B₂NP [Pmn2₁]
functional: r²SCAN-L
orientationally averaged effective hole mass (harmonic average): 0.371 mₑ

Ca₂N₂S [C2/c], -0.8% [010] uniaxial strain
functional: DFT (PBEsol)
calculated band gap E_g: 0.00 eV